Computed values

r2SCAN on HSE06 geometries run on Si (silicon), interstitial H atom neighboring substitutional Au, charge +1, spin 1/2, about C1 symmetry, nucleus: Si with 4 Si at 2.35 to 2.36 Å, 3.78 Å from the atom with the most spin finished: net unpaired spin inside the atomic Voronoi polyhedron = 0.030 electrons
r2SCAN on HSE06 geometries run on 4H-SiC [P63mc], Ti on Si's site next to a vacancy of C, 4H polytype, charge +1, spin 1/2, on the hexagonal site of C and the quasi-cubic site of Si, about Cs symmetry, nucleus: Si with 3 C at 1.86 to 1.87 Å, 2.82 Å from the atom with the most spin finished: net unpaired spin inside the atomic Voronoi polyhedron = 0.184 electrons
DD-PBE0 on HSE06 geometries run on HfO2 [Pca21], C on O's site next to a vacancy of O, charge -1, spin 1/2, on the O site with 3 Hf at a mean 2.10 Å and the O site with 4 Hf at a mean 2.18 Å, about C1 symmetry, nucleus: Hf with 6 O at 2.09 to 2.21 Å, with the most spin (remark: this charge is never the stable one; the electron may be partly the host's own) finished: net unpaired spin inside the atomic Voronoi polyhedron = 0.319 electrons
DD-PBE0 on HSE06 geometries run on quartz (silica) [P3221], substitutional Ir on the Si site, charge -3, spin 1, about C1 symmetry, nucleus: Si with 4 O at 1.56 to 1.65 Å, 3.36 Å from the atom with the most spin (remark: the ground state is unsure) finished: net unpaired spin inside the atomic Voronoi polyhedron = 0.009 electrons